Simulation summary

crystal & space group & system & functional & remark & ω$_{max}$(Γ) [cm-1] \\
\hline
rhombohedral AgHF$_2$ (silver hydrogen fluoride) & R$\bar{3}$m & cell parameters taken from NaHF$_2$ & PBEsol & without LO-TO splitting & 1940 \\
orthorhombic TaTiSi$_2$ & Cmmm & - & MACE-MPA-0 (machine-learned potential) & without LO-TO splitting & 355 \\
HfWN2 & P-6 & - & PET-OMat-S (machine-learned potential) & without LO-TO splitting & 676 \\
LaPb2NbO6 & Pmm2 & - & SevenNet-0+D3(BJ) (machine-learned potential) & without LO-TO splitting & 801 \\
monoclinic Ta$_5$WN$_3$ & Cm & - & MACE-MPA-0 (machine-learned potential) & without LO-TO splitting & 543 \\
InS (indium monosulfide) & - & two-dimensional (2D) nanosheet, cell parameters taken from InSe & PBEsol & without LO-TO splitting & 266 \\
HfNbC2 & P4/mmm & +1.5% biaxial strain in the (001) plane & PET-OMat-S (machine-learned potential) & without LO-TO splitting & 609 \\
rhombohedral LiAg$_3$O$_2$ & R$\bar{3}$m & - & MACE-MPA-0 (machine-learned potential) & without LO-TO splitting & 752 \\